Calculated properties

amorphous InGaZnO4, O atom (bonded to 4 Zn; 3.06 Å from the defect) at an O vacancy (charge +2; the missing O was bonded to 1 In, 1 Ga and 1 Zn; nearest metals Zn at 2.3 Å, In at 2.6 Å, Ga at 2.7 Å, Zn at 3.2 Å and In at 3.4 Å) / LAK on r2SCAN geometries (remark: such values missed their lab check; a learned potential made the glass) / quadrupole coupling C_Q of ¹⁷O -2.42 MHz